In substituting for Ge in plane 4 (site 5, 3 Ge and 1 Si neighbors) at the a-Ti₀.₅₀(Si,Ge)0.50/Si₀.₅Ge₀.₅ interface, wide sample 6 by a tunnelling model on r2SCAN (VASP, relaxed, spin orbit: False) → log10 of the contact resistivity in Ω cm² -9.30
B substituting for Ge in plane 2 (site 3, 2 Ge and 2 Si neighbors) at the a-Ti₀.₆₂(Si,Ge)0.38/Si₀.₅Ge₀.₅ interface, sample 1 by r²SCAN → volume added by the dopant -11.5 Å³, energy left once the dopant is taken out 7e-05 eV, volume change left once the dopant is taken out, in size 0.0017 Å³
Cu Σ5(210) grain boundary with C at interstitial site 2 by LDA (SIESTA, unrelaxed, minimal basis) → specific resistance 0.6993 fΩ m²
Σ5(210) boundary in copper with C occupying interstice 2 and S replacing the tightly packed host atom by LDA (SIESTA, on a learned potential's structure, single-ζ) → specific resistance 2.400 fΩ m²
Si(110)/SiO₂ interface model D with C diffusing along CH₂-Si(IV)-O around site 18 (one O replaced by CH₂, Si-O-Si angles 130° and 127°) by PET-MAD (a learned potential) → formation energy relative to the atom in crystalline Si -0.104 eV, energy change in the hop 4.77 eV
amorphous Ti₀.₅₀(Si,Ge)0.50 contact on Si₀.₅Ge₀.₅ (sample 21) with Se next to 2 Ti, 3 Ge and 2 Si atoms at void site 1 of the film by PET-MAD (a learned potential, unrelaxed) → segregation energy from the bulk -0.417 eV
Σ9(114) grain boundary in Cu with S in hole 1 and its roomy atom taken out by PET-MAD (a learned potential) → segregation energy per defect -0.552 eV, excess volume 0.825 Å
a-Ti₀.₅₀Si₀.₅₀/Si (wide contact sample 1, dopant: Se_Si, plane 5, site 8, NN: 4 Si) by a tunnelling model on HSE06 + spin-orbit coupling → log10 of the contact resistivity in Ω cm² -9.45
wide sample 10 of the Si₀.₅Ge₀.₅/amorphous Ti₀.₅₀(Si,Ge)0.50 interface with Sn in place of Si at site 1 of layer 3 (surrounded by 1 Ge and 3 Si) by r2SCAN (VASP, relaxed) → segregation energy from the bulk 0.0292 eV, shift of the electron barrier -0.00459 eV, volume added by the dopant 7.55 Å³
H₃C-SiH₃ bond activation by insertion of GaBr by OrbMol (a learned potential, on PBE0 structures) → insertion barrier 217.52 kJ/mol, reaction energy -3.37 kJ/mol, singlet-triplet gap of the attacker 149.92 kJ/mol
Si hopping along Si⁰-Si¹⁺-O at a Si(110)/SiO2 interface, model D (entry 50: Si-Si 2.33 Å, Si-O-Si 149°) by PET-MAD (a learned potential) → energy change in the hop -2.54 eV, migration barrier 0.00232 eV
O adsorbed on an Ir/Os/Ir(111) sandwich structure strained by -4.4% by the mean of r2SCAN and BEEF-vdW → O adsorption energy at 1/4 ML -1.27 eV, O adsorption energy from 1/4 to 1/2 ML -0.841 eV, change in work function at 1/4 ML 0.50 eV, upright O vibration at 1/4 ML 528 cm⁻¹, energy of swapping the top two layers under oxygen -0.14 eV/atom